Calculated properties

Within r2SCAN, Ru2AgCu5 in P4/mmm is found to have a formation energy of 0.3 eV per atom.
Sc5YN6 in P2/m, no. 10 was studied in r2SCAN, where its density ρ equals 4.582 g/cc, its average nearest-neighbor distance equals 2.258 angstrom, its a-axis lattice constant equals 5.612 angstrom, its unit-cell parameter b equals 3.238 angstrom, its c-axis length equals 7.931 angstrom and its conventional-cell β equals 90.02 °.
RuNi in Pmmn was studied in HISS, where its calculated energy gap equals 0.0 eV.
Within HSE06, VW2B2 in P4/mbm (remark: without LO-TO splitting) is found to have an ω_max(Γ) of 697 cm⁻¹.